1. Mo₂HfN₃ (P6₃22), neutral oxygen interstitial defect, 36-site supercell, all Δμ = 0 relative to the elemental phases: GGA-PBEsol defect formation enthalpy ΔHf 2.64 eV